Calculated properties

K2Fe2(SO4)3 (space group P212121) by r²SCAN+U => energy of formation -1.8 eV per atom